Simulation summary

hybrid DFT (HSE06) predicts that a pair made of substitutional aluminum on the hafnium site and substitutional silicon on the hafnium site (AlHf–SiHf) in m-HfO2 (charge 0, spin 1/2, about C1 symmetry, nucleus: Hf with 7 O at 2.03 to 2.32 Å, 2.14 Å from the atom with the most spin) (remark: a lower, rearranged state exists) has an atomic spin population (Voronoi partitioning) of -0.005 electrons and a d-orbital spin population in the atom's PAW sphere of -0.004 electrons.
PBE0-D3(BJ)/SMD//B3LYP-D4 predicts that Si–N bond cleavage in SiF3-NHBH2 (a cluster model of SiBN) by HF2⁻ in aqueous solution (3 additional explicit water molecules, 1 M etchant, associative mechanism) (remark: this method missed its lab check; the change with temperature is unreliable; ωB97M-V's Si-N barriers are far below those from measured etch rates) has a common logarithm of the transition-state theory (TST) rate per bond per second in 1 molar etchant at 80 °C of 5.4.
HISS predicts that interstitial H near the interface of SiO2 on relaxed Si0.25Ge0.75(001) (8.6 Å into the Si0.25Ge0.75 from interface 1, bonded to 1 Ge + 1 Si at charge +1, bonded to 1 Si at charge -1, Fermi level at the VBM of Si0.25Ge0.75, against H2 molecules) (remark: one site in one model; not checked against measurements) has an E^f (q = +1) of 1.01 eV, an E^f (q = 0) of 1.81 eV and an E^f (q = -1) of 2.14 eV.
hybrid DFT (HSE06) gives an N vacancy with added O near the interface of SiO2 on Si3N4 (model 2) (0.0 Å into the amorphous Si3N4 from interface 1) (remark: one site in one model; not checked against measurements) an E_bind of O (isolated-atom reference, positive = stable against loss of the atom), same charge 0 with and without the atom of 7.37 eV, an E_bind of O (isolated-atom reference, positive = stable against loss of the atom), same charge -1 with and without the atom of 7.26 eV, a dissociation energy for release of a free O atom, EF at midgap of a-Si3N4 of 7.37 eV and a dissociation energy for release of a free O atom, EF = E_CBM of a-Si3N4 of 7.26 eV.
LDA on r²SCAN+rVV10 geometries predicts that a free-standing rutile (P42/mnm) GeO2(110) slab with 6 cation layers (unpassivated slab, 2×1 in-plane supercell, 1 Si in place of Ge per 36 Å², dopants in the second cation plane) (remark: the same calculation in r2SCAN+rVV10 missed its lab check) has a dopant segregation energy referenced to the film's central layers (negative when segregation is favoured) of -0.040 eV per Si.
PBEsol on HSE06 geometries gives Ti on Ga's site with added H (charge +2; 2.7 Å into the amorphous InGa3Zn2O8 from the interface; nearest its centre are O at 1.1 Å, H at 1.4 Å and Ti at 1.4 Å) in a stack of amorphous InGa3Zn2O8 with an amorphous HfO2 overlayer (remark: atoms' shifts narrowly missed their lab check; one small model of the interface; includes a wider rearrangement of the stack) an initial-state O 1s BE with the defect minus that without it, for one atom 1.1 Å from the defect center of -0.33 eV, an initial-state O 1s BE with the defect minus that without it, for one atom 1.8 Å from the defect center of -0.90 eV, an initial-state O 1s BE with the defect minus that without it, for one atom 2.0 Å from the defect center of -0.03 eV, an initial-state O 1s BE with the defect minus that without it, for one atom 2.2 Å from the defect center of 0.70 eV, an initial-state Ga 2p BE with the defect minus that without it, for one atom 2.6 Å from the defect center of 0.02 eV and an initial-state O 1s BE with the defect minus that without it, for one atom 2.7 Å from the defect center of 0.35 eV.
RPBE gives Ni diffusion along the coincidence interface of Rh(111) with Al-terminated α-Al2O3(0001) (3:1 lattice match, 30° rotation, strains of -2.2% and -2.2% in Al2O3) (remark: the same calculation in r2SCAN missed its lab check; an idealized interface; the cell's two interfaces act on each other across the thin layer) an activation energy for migration of the Ni–vacancy pair on Rh sites along [-101] of 1.45 eV, an activation energy for migration of the Ni–vacancy pair on Rh sites along [1-21] of 1.45 eV, a nickel interstitial or interstitialcy migration barrier in the [-101] direction of 1.24 eV and a nickel interstitial or interstitialcy migration barrier in the [1-21] direction of 1.24 eV.
RPBE on r²SCAN geometries predicts that osmium diffusion by exchange with a vacancy in NbC (Fm-3m) (on the C sublattice, in a pair with one C vacancy) (remark: the same calculation in r2SCAN missed its lab check; the ideal crystal is unstable in this method) has a diffusion activation energy at constant vacancy concentration of 2.06 eV.
binary-encounter-Bethe (BEB) theory on G0W0 levels//ωB97X-D3(BJ) predicts that gaseous Si(OH)(OEt)3 (name: triethoxy(hydroxy)silane) (remark: not checked against measurements) has a total electron-impact ionization cross section at 100 eV of 26.9 Å², a total electron-impact ionization cross section at 200 eV of 21.9 Å², a total electron-impact ionization cross section at 500 eV of 13.1 Å² and a total electron-impact ionization cross section at 1000 eV of 8.02 Å².
HISS gives one N atom replacing one O atom in amorphous In-Ga oxide (In:Ga atomic ratio 1:5) (remark: a learned potential made the glass; not checked against measurements, and a related check on crystals missed; a single hole may be bound too weakly) a site-to-site scatter (1σ) of the effective correlation energy U of 0.68 eV.
binary-encounter-Bethe (BEB) theory on G0W0 levels//ωB97X-D3(BJ) predicts that gaseous SiI(NMe2)3 (name: tris(dimethylamino)iodosilane) (remark: not checked against measurements) has a total electron-impact ionization cross section at 10 eV of 0.994 Å², a total electron-impact ionization cross section at 12 eV of 2.91 Å², a total electron-impact ionization cross section at 15 eV of 6.58 Å², a total electron-impact ionization cross section at 20 eV of 14.2 Å², a total electron-impact ionization cross section at 30 eV of 25.0 Å² and a total electron-impact ionization cross section at 50 eV of 33.2 Å².
DD-r²SCAN predicts that a pair made of substitutional sodium on the zinc site and substitutional sulfur on the oxygen site (NaZn–SO) in ZnO (energetically preferred configuration in each charge state) (remark: the pair may not be bound; not checked against measurements) has an Ω_rel for q = -1 with EF at the valence-band maximum of 14.9 Å³, a defect relaxation volume in charge state -1 at EF = E_CBM of 12.4 Å³, a dE_f/dε_∥ ((001) biaxial strain, tension positive, charge state -1, EF = E_VBM) of -174 meV/% and a dE_f/dε (uniaxial stress ∥ [100], tensile ε > 0, q = -1, EF = E_VBM) of -48 meV/%.
DD-PBE0 on HSE06 geometries gives a pair made of substitutional sulfur on the oxygen site and a silicon vacancy (SO–VSi) in alpha-quartz SiO2 (charge +1, spin 1/2, about C1 symmetry, nucleus: S with 2 O at 1.57 to 1.59 Å, part of the defect and with the most spin) (remark: this charge is never the stable one; the isotropic part lacks core polarization) an isotropic ³³S hyperfine constant of 127 MHz and a b(³³S) [A∥ = a + 2b] of 70.2 MHz.
hybrid DFT (HSE06) predicts that Si on La's site in hexagonal La2O3 (P-3m1) (charge 0, spin 1/2, about Cs symmetry, nucleus: La with 7 O at 2.35 to 2.76 Å, 4.06 Å from the atom with the most spin, mean of 2 alike) (remark: this charge is never the stable one; probably depends on the cell's size) has an atomic spin population (Voronoi partitioning) of 0.003 electrons, a d-orbital spin population in the atom's PAW sphere of 0.002 electrons and an atomic f spin population ρf (PAW sphere) of 0.001 electrons.
RPBE on r²SCAN+rVV10 geometries predicts that a (001)-oriented ferroelectric PbZr0.5Ti0.5O3 film (P4mm) sandwiched between short-circuited rhodium-terminated RhAl(001) electrodes (17 cation planes thick, ending in PbO, ordered alloy, CsCl-type RhAl strained to fit the film, abrupt single-domain model) (remark: not checked against measurements; the electrode is strained by up to 5.2%) has a through-thickness electric field in the film (positive along P, negative against it) of -1.4 MV/cm.
rev-vdW-DF2 gives the band of the rock of CH3 bonded to O (4 modes per cell) at the reacting site after the step O-H* + SiPh(OMe)3 → O-SiPh(OMe)2* + MeOH on hydroxyl-terminated α-Al2O3(0001) (15.3 μ-OH/nm²) (cell area 1.4 nm²) (remark: such values missed their lab check in r2SCAN+rVV10; the product may have lower forms) an intensity-weighted band center in the harmonic approximation of 1165 cm⁻¹.
harmonic transition-state theory on rev-vdW-DF2 gives the reaction Al(CH3)3Cl* → Al(CH3)3* + Cl* on Al-terminated θ-CuAl2(001) (remark: this method missed its lab check on barriers) a log₁₀ of the forward rate constant kf (s⁻¹) at 200 °C of 7.0, a log₁₀ of the forward rate constant kf (s⁻¹) at 300 °C of 7.7, a log₁₀ of the forward rate constant kf (s⁻¹) at 400 °C of 8.2 and a common logarithm of the rate constant of the back reaction in s⁻¹ per site, at 300 °C and unit coverages of 6.1.
rev-vdW-DF2 gives the reaction Ni(CH2CHCH2)(Cp)* → Ni(Cp)* + CH2CHCH2* on Al/Ni-terminated NiAl(110) precovered with 12.8 Al per nm² (surface cell area 0.94 nm²) (remark: this method missed its lab check on clean surfaces' barriers; the barrier may be far too high, as the path may not begin at the reactant's lowest pose; the surface itself rearranges; it binds differently on the clean surface; the clean surface's value is doubtful) a transition-state energy relative to that on the clean surface, both referenced to the gas phase of -1.01 eV.
LAK ΔSCF on r²SCAN geometries predicts that amorphous In-Ga-O with In:Ga = 3:1 (no defects, quench #7) (remark: such values missed their lab check; a learned potential made the glass) has a change in mean BE(O 1s) − mean BE(In 3d) vs. crystalline In2O3 of 0.00 eV and a change in mean [BE(O 1s) − BE(Ga 2p)] vs. crystalline β-Ga2O3 of -0.37 eV.
r²SCAN ΔSCF predicts that an Al atom (bonded to 4 O at 1.79 to 2.08 Å; 1.9 Å from the defect's centre; 2.9 Å into the amorphous Al2O3 from the electrode's outer plane) at an O vacancy (3.7 Å into the amorphous Al2O3 from the electrode's outer plane) in a stack of metal-insulator-metal stack (amorphous Al2O3, Mo(110) electrodes, O excess of 6.2 atoms/nm²) (remark: atoms' shifts narrowly missed their lab check; one small model of the interface; the stack has a lower, rebuilt form; a final state screened by an electron from the metal, up to 1 eV under the poorly screened one; the frozen core made Al's shifts 12% off in test molecules) has an Al 2p core-level shift relative to the same atom in the defect-free structure of -0.63 eV.
PBEsol on HSE06 geometries predicts that a pair made of substitutional beryllium on the aluminum site and substitutional beryllium on the aluminum site (BeAl–BeAl) in AlN (charge -1, spin 1/2, about Cs symmetry, nucleus: N with 1 Be at 1.84 Å and 3 Al at 1.86 Å, 2.75 Å from the atom with the most spin) has an isotropic hyperfine parameter A_iso of ¹⁴N of 9.40 MHz, a ¹⁴N anisotropic hyperfine constant b (A∥ = a + 2b) of 4.95 MHz, a ¹⁴N nuclear quadrupole coupling constant of 0.75 MHz and an atomic spin population (Voronoi partitioning) of 0.098 electrons.
hybrid DFT (HSE06) gives a pair made of substitutional lanthanum on the hafnium site and an oxygen vacancy (LaHf–VO) in ordered Hf0.5Zr0.5O2 (Pc) (chemically ordered alloy, most stable configuration at every charge state) (remark: not checked against measurements) a hydrostatic strain-induced shift in formation energy for charge state q = +1 at ΔV/V = -1.5%, with EF at the valence band maximum of 176 meV, a hydrostatic strain-induced shift in formation energy for charge state q = +1 at ΔV/V = +1.5%, with EF at the valence band maximum of -186 meV, a formation energy at -2% (001) biaxial strain relative to the unstrained crystal, charge state +1, Fermi level at the valence band maximum of 222 meV, a formation energy at +2% (001) biaxial strain relative to the unstrained crystal, charge state +1, Fermi level at the valence band maximum of -284 meV, a change in defect formation energy at -1% strain under uniaxial stress along [100], charge state +1, Fermi level at the VBM of 79 meV and a change in defect formation energy at +1% strain under uniaxial stress along [100], charge state +1, Fermi level at the VBM of -82 meV.
HSE06+D3(BJ)//r²SCAN+rVV10 predicts that Co_2 on clean GaN(10-10) (lowest-energy structure found, unreacted with the surface) (remark: the same calculation in r2SCAN+rVV10 missed its lab check; the intact adatom is only metastable) has an energy gain per atom on clustering of isolated adatoms (positive if clustering is favourable) of 0.03 eV and an adatom detachment energy (one atom, final state an isolated adatom) of 0.05 eV.
DFT (r2SCAN) gives a Zn atom (bonded to 4 O; 2.90 Å from the defect) (the higher in shift of 2 such) at interstitial H (charge -1; as H on metal; nearest metals Zn at 1.7 Å, Zn at 1.8 Å, Zn at 2.9 Å, Zn at 2.9 Å and In at 3.1 Å) in amorphous In-Ga-Zn oxide (In:Ga:Zn = 5:1:6) (remark: not checked against measurements; a learned potential made the glass; usually not the lowest form at this charge; without the cell's charged background, about 0.2 eV higher per unit of positive charge; with the core hole its sign may differ) an initial-state Zn 1s core-level binding energy shift relative to the Zn average in the defect-free film of 0.35 eV and an initial-state Zn 1s core-level binding energy shift relative to the same atom in the defect-free structure of -0.02 eV.